First-principles data

crystal  space group  functional  wavelength of the dip in reflectivity [nm]  reflectance at the dip [%]
hexagonal CaCuSi  P63/mmc, hexagonal  DFT-r2SCAN  700  55
tetragonal BaCa2LaCu  P4/mmm, tetragonal  DFT-r2SCAN  420  48